First-principles data

anisotropic Eliashberg theory in r2SCAN gives N₃Ti₃Zr in #8 (spin-orbit: if heavy) an anisotropic Migdal–Eliashberg critical temperature Tc (r²SCAN, SOC-corrected where applicable) of 1.8 K.
anisotropic Eliashberg theory in r2SCAN gives NaC6 in Pmmm (spin-orbit: if heavy) an anisotropic Migdal–Eliashberg critical temperature Tc (r²SCAN, SOC-corrected where applicable) of 42.2 K.
anisotropic Eliashberg theory in r2SCAN predicts that CoNi₃Si₈ in #221 has an anisotropic Migdal–Eliashberg critical temperature Tc (r²SCAN, SOC-corrected where applicable) of 0.0 K.
anisotropic Eliashberg theory in r2SCAN gives C₃TiV₂ in #164 (spin-orbit: if heavy) an anisotropic Migdal–Eliashberg critical temperature Tc (r²SCAN, SOC-corrected where applicable) of 13.7 K.
anisotropic Eliashberg theory in r2SCAN gives La6MgIn in Fm-3m (spin-orbit: if heavy) an anisotropic Migdal–Eliashberg critical temperature Tc (r²SCAN, SOC-corrected where applicable) of 8.6 K.
anisotropic Eliashberg theory in r2SCAN gives Al₄Zn in #87 (spin-orbit: if heavy) an anisotropic Migdal–Eliashberg critical temperature Tc (r²SCAN, SOC-corrected where applicable) of 0.7 K.
anisotropic Eliashberg theory in r2SCAN gives OTi₂Zr in #65 (spin-orbit: if heavy) an anisotropic Migdal–Eliashberg critical temperature Tc (r²SCAN, SOC-corrected where applicable) of 0.2 K.
anisotropic Eliashberg theory in r2SCAN gives Sc3GaN in Pm-3m an anisotropic Migdal–Eliashberg critical temperature Tc (r²SCAN, SOC-corrected where applicable) of 0.0 K.